Calculated properties

According to DFT (r2SCAN), GdO(OH) in P-421m has a ρ of 7.16 g/cm³, an energy above the lowest-energy combination of other phases of -31 meV atom⁻¹ and an E_coh of 5.80 eV atom⁻¹.
According to DFT (r2SCAN), BiFeS2Cl in Pnma has a ρ of 5.58 g/cm³, an energy above the lowest-energy combination of other phases of 38 meV atom⁻¹ and an E_coh of 3.48 eV atom⁻¹.
At the DFT (r2SCAN) level, K2CoI4 in I-42m shows a largest atom-resolved magnetic moment of 2.49 Bohr magnetons, a μ_0M of 0.09 T and an energy of the lowest non-ferromagnetic order relative to the ferromagnetic state of 0.0 meV per magnetic atom.
According to DFT (PBE), SrTiN2 in P4/nmm has an average volume per atom of 14.7 Å³/atom.